First-principles data

When GdInO3 [Pnma] is calculated with r2SCAN, the vib. free energy (50 K) is 55 meV/atom, the vib. free energy (100 K) is 52 meV/atom, the vib. free energy (200 K) is 40 meV/atom, the vib. free energy (298 K) is 20 meV/atom, the vib. free energy (600 K) is -81 meV/atom and the vib. free energy (1000 K) is -272 meV/atom.

When ZnK3H5 [I4/mcm] is calculated with r2SCAN, the ε_∞ is 2.83, the ε_ionic is 4.96, the refractive index (RI) is 1.68, the Δn is 0.018, the reflectivity below the band gap is 0.065 and the optical polarizability is 14.0 Å³ per formula unit.

When hole carriers in C8H5N4NaO4 [P-1] is calculated with r2SCAN with spin–orbit coupling (remark: The holes are so heavy that they may hop rather than move in bands, which the calculation assumes), the thermoelectric power (TEP) at 600 K with doping of 1e+18 per cubic centimetre is 797 μV/K, the thermoelectric power (TEP) at 600 K with doping of 1e+19 per cubic centimetre is 598 μV/K, the thermoelectric power (TEP) at 600 K with doping of 1e+20 per cubic centimetre is 399 μV/K and the thermoelectric power (TEP) at 600 K with doping of 1e+21 per cubic centimetre is 194 μV/K.

We ran r2SCAN on InPt2Sc [Fm-3m] (remark: has imaginary modes) and found that its wavenumber of the most imaginary phonon mode is -38 cm⁻¹ and its ω_max is 245 cm⁻¹.

When holes in ErCl3 [C2/m] is calculated with r2SCAN with spin–orbit coupling, the thermoelectric power (TEP) at 600 K with doping of 1e+18 per cubic centimetre is 718 μV/K, the thermoelectric power (TEP) at 600 K with doping of 1e+19 per cubic centimetre is 520 μV/K, the thermoelectric power (TEP) at 600 K with doping of 1e+20 per cubic centimetre is 323 μV/K and the thermoelectric power (TEP) at 600 K with doping of 1e+21 per cubic centimetre is 142 μV/K.

We ran r2SCAN with spin–orbit coupling on conduction electrons in Ag2S (silver sulphide) [Cmcm] and found that its thermoelectric power (TEP) at 300 K with doping of 1e+18 per cubic centimetre is -397 μV/K, its thermoelectric power (TEP) at 300 K with doping of 1e+19 per cubic centimetre is -205 μV/K, its thermoelectric power (TEP) at 300 K with doping of 1e+20 per cubic centimetre is -60 μV/K and its thermoelectric power (TEP) at 300 K with doping of 1e+21 per cubic centimetre is -40 μV/K.

When hole carriers in C2H3KS3 [P21/c] is calculated with r2SCAN with spin–orbit coupling (remark: The holes are so heavy that they may hop rather than move in bands, which the calculation assumes), the thermoelectric power (TEP) at 600 K with doping of 1e+18 per cubic centimetre is 775 μV/K, the thermoelectric power (TEP) at 600 K with doping of 1e+19 per cubic centimetre is 576 μV/K, the thermoelectric power (TEP) at 600 K with doping of 1e+20 per cubic centimetre is 377 μV/K and the thermoelectric power (TEP) at 600 K with doping of 1e+21 per cubic centimetre is 173 μV/K.

We ran r2SCAN+U on MnSr2AsO6 [I4/m] (T/K = 300) and found that its phonon frequency at which cumulative κ_lat reaches 50% of the total is 82 cm⁻¹ and its phonon frequency at which cumulative κ_lat reaches 90% of the total is 235 cm⁻¹.